compound; space group; case; theory; result
Bi2TbO4Cl; P4/mmm, tetragonal; at 600 K; DFT-r2SCAN; "median phonon group velocity (heat-carrying modes, minimum-κ direction) 1.2 km s⁻¹; median τ of heat-carrying phonons along the direction of lowest κ 12 ps"
AlSnO4B; Pnma, orthorhombic; -; DFT-r2SCAN; "frequency ω of the strongest infrared-active mode 1244 cm⁻¹; highest infrared intensity among the vibrational modes 1770 km/mol; total IR intensity 6726 km/mol; maximum polar-mode LO frequency ωLO 1355 cm⁻¹"
W2DyLiO8; P2/c, monoclinic; -; DFT-r2SCAN; "pressure derivative of the highest mode frequency 4.1 cm-1/GPa; mode Grüneisen parameter of the highest-frequency phonon 0.35; bulk modulus 80 GPa"
GaHg2CuTe4; I-42m, tetragonal; -; r2SCAN+rVV10; "Δa/a0 in percent at a ΔV/V0 of 1% 0.35; axial strain εc (%) at a volume strain of 1% 0.30"